DFT results

r2SCAN+SOC run on hexagonal MoN (P63/mmc), W atom occupying a Mo lattice site (W_Mo) (site 1 of 2), 6.25% W finished: DOS near EF (about ±0.4 eV) = 0.397 states/eV per atom
DFT-PBE run on Hf2Zr2Se5S3, two-dimensional (2D) nanosheet finished: ionization potential = 5.8 eV